Nb2Si3C5 in #119, (001) biaxial strain, ε = -3.6%
functional: TM
DOS within ~0.2 eV of EF: 0.281 states/eV per atom

Cu2ZnSnS4 in Pmn21, at 4 GPa
functional: HSE06 hybrid DFT
computed Eg^dir: 1.534 eV
median energy of optical transitions: 6.780 eV

TiIr in Pm-3m
functional: r2SCAN+SOC
DOS within ~0.2 eV of EF: 1.479 states/eV per atom

C2ClNO in P-1, at 1 GPa
functional: N12-SX
computed Eg^dir: 4.955 eV